Computed values

Formula, Space group, Case, Functional, Remark, Result
Si, Fd-3m, "molybdenum interstitial at the 30° Shockley partial, Burgers vector 1/6⟨112⟩, line along ⟨110⟩, glide plane (111), core structure: glide set, with its core atoms paired along the line, one defect per 15.4 Å of line", r2SCAN meta-GGA, not checked against measurements, "transition level above the bulk valence band (+1/0, in the bulk) 0.08 eV"
SiC, P63mc, "Si vacancy at the C core of the Frank partial of vacancy type, 4H polytype, b = 1/4[0001], u = ⟨11-20⟩, stacking-fault plane (0001), lowest-energy core model found, linear defect density 1 per 12.3 Å", HSE06 on r2SCAN geometries, not checked against measurements; a neighbour fills the vacancy at the core or in the bulk, "transition level above the bulk valence band (+1/-1, in the bulk) 2.05 eV; transition level above the bulk valence band (-1/-2, in the bulk) 2.41 eV; transition level above the bulk valence band (-2/-3, in the bulk) 2.68 eV"
gallium arsenide (GaAs), F-43m, "carbon replacing arsenic at the gallium core of the Lomer edge dislocation, Burgers vector 1/2⟨110⟩, line along ⟨110⟩, glide plane (001), core structure: 5/7 ring, one defect per 16.0 Å of line", HSE06 on r2SCAN geometries, "not checked against measurements; includes the potential of a charged line, which depends on the cell; the crystal between the cell's cores is strongly sheared", "transition level above the bulk valence band (+1/-1, at the core) 0.57 eV"